Calculated properties

Co₂Ni₃PtSi₆ (Pm) was studied in DFT-PBEsol, where its mean atomic volume equals 11.7 Å³ per atom. TiMnFePt (F4̄3m) was studied in DFT-PBEsol, where its mean atomic volume equals 13.4 Å³ per atom. Within DFT-r2SCAN, In₄AlP₃Sb₂ (I4̄m2) is found to have a mean atomic volume of 28.2 Å³ per atom. Within MS2, CsPS₃ (Immm) is found to have a mean atomic volume of 32.2 Å³ per atom.